Calculated properties

crystal & space group & functional & formation energy from the elements [eV/atom] \\
\hline
cadmium tantalum boride CdTa$_{3}$B$_{8}$ & P6/mmm, #191 & PBEsol & -0.44 \\
NbSi$_{5}$C$_{6}$ & P3m1, #156 & r2SCAN+SOC & -0.20 \\
scandium selenide Sc$_{2}$Se$_{3}$ & R-3c, #167 & r2SCAN & -1.94 \\
Sc-Pt-In compound ScPt$_{2}$In & I-4m2, #119 & HSE06 & -1.04 \\